HSEsol+SOC run on CsRbOsO4 (space group I-4), (100) surface, 6.6 Å film finished: calculated E_g^dir = 2.524 eV
vdW-DF2 run on Mg₄Zn₃O₇ (space group No. 44), N dopant on an O site (NO) (site 4 of 7), x_N = 7.14% finished: net spin magnetic moment per cell = 0.999 Bohr magnetons, maximum local spin moment = 0.322 Bohr magnetons